Calculated properties

crystal, symmetry, functional, remark, lowest ω_opt(Γ) (< 0 if imaginary) [cm-1]
AlIn2Mn5, I4/mmm, r2SCAN, doubtful: it relaxed to a cell whose proportions differ from the given one's by over 8%, 95.42